DFT results

MACE-MPA-0 (machine-learned potential) predicts that Hf₄AuCdC₂ (P6̄m2) has a volume per atom of 17 A^3/atom.

PBEsol predicts that Ca₃Sc₃Si₂TaO₁₄ (P321) has a volume per atom of 13 A^3/atom.

r²SCAN predicts that Ta₃Bi₄ (I4/mmm) has a volume per atom of 26 A^3/atom.

r²SCAN+D3(BJ) predicts that In₃Se₂S (P3m1) (P = 6 GPa) has a volume per atom of 25 A^3/atom.

PBEsol predicts that Pd₂AuCuSn₄ (P3̄m1) has a volume per atom of 20 A^3/atom.

r²SCAN gives PtSbSe (P2₁3) a volume per atom of 22 A^3/atom.

MACE-MPA-0 (machine-learned potential) predicts that In₄Ga₂AlAs₇ (C2) has a volume per atom of 27 A^3/atom.

vdW-DF3-opt1 predicts that YAgCuIn (F-43m) has a volume per atom of 19 A^3/atom.